First-principles data

| Formula | Case | Theory | Remark | Result |
|---|---|---|---|---|
| a-Si$_3$N$_4$ with 4.3 NH$_2$/nm² and 4.3 NH/nm² | reaction N-H* + Ru(EtCp)2 → N-Ru(EtCp)* + EtCpH (Ru(EtCp)2 = bis(ethylcyclopentadienyl)ruthenium) at a full inhibitor layer of 1,2-ethanedithiol (bound by ethanedithiol + NH2* → C2H5S2* + NH3; 3.4 per nm²), cell footprint 1.16 nm² | HSE06-D3(BJ)//r2SCAN+rVV10 | not checked against measurements; an unconfirmed saddle; its edge-sharing tetrahedra may be unusually reactive; one patch of a glass that a learned potential made; the reference layer relaxed to a lower form; the slab has a lower form | transition-state energy referenced to the reactants at infinite separation 2.91 eV; inhibitor-induced shift in transition-state energy (inhibited minus uninhibited surface, each at its best site) 1.24 eV |
| hydroxylated monoclinic ZrO2(-111), with 4.5 bridging OH per nm², carrying the product of O-H* + MoO2Br2 → O-MoO2Br* + HBr | reaction MoO2Br* + H2 → MoHOBr(OH)*, 1.33 nm² cell, gas at 10 Pa | transition-state theory on rev-vdW-DF2//r2SCAN+rVV10 | not checked against measurements; the product can fall back, so it assumes a further step that takes 1 s; with estimated vibrations | base-10 logarithm of the per-site net rate in s⁻¹ at 150 °C, assuming no competing reactions -18.0; base-10 logarithm of the per-site net rate in s⁻¹ at 250 °C, assuming no competing reactions -16.8; base-10 logarithm of the per-site net rate in s⁻¹ at 350 °C, assuming no competing reactions -16.0; base-10 logarithm of the per-site net rate in s⁻¹ at 450 °C, assuming no competing reactions -15.4 |
| wurtzite CoO(0001) with 5.7 bridging OH per nm² (a model of native cobalt oxide) | reaction [C4H9S]* + Ru(tmm)(CO)3 → [C4H9S]Ru(tmm)(CO)2* + CO (Ru(tmm)(CO)3 = tricarbonyl(trimethylenemethane)ruthenium) at a full inhibitor layer of butanethiol (bound by BuSH + OH* → C4H9S* + H2O; 5.7 per nm²), 10 Pa gas pressure, 1.40 nm² cell | transition-state theory on HSE06-D3(BJ)//r2SCAN+rVV10 | not checked against measurements; from a constrained structure, not a true saddle; the final products' energy is unknown; with estimated vibrations | base-10 logarithm of the per-site net rate in s⁻¹ at 150 °C, assuming no competing reactions -74.4; base-10 logarithm of the per-site net rate in s⁻¹ at 250 °C, assuming no competing reactions -60.3; base-10 logarithm of the per-site net rate in s⁻¹ at 350 °C, assuming no competing reactions -50.7 |
| bare TiC(100) | Mo(CO)6 adsorbed, 1.21 nm² cell | transition-state theory on rev-vdW-DF2//r2SCAN+rVV10 | not checked against measurements | Arrhenius desorption activation energy of the intact molecule at 250 °C 1.10 eV; log10 of the first-order rate constant for molecular desorption in s⁻¹ at 150 °C 6.9; log10 of the first-order rate constant for molecular desorption in s⁻¹ at 250 °C 9.5; log10 of the first-order rate constant for molecular desorption in s⁻¹ at 350 °C 11.1; log10 of the first-order rate constant for molecular desorption in s⁻¹ at 450 °C 12.3 |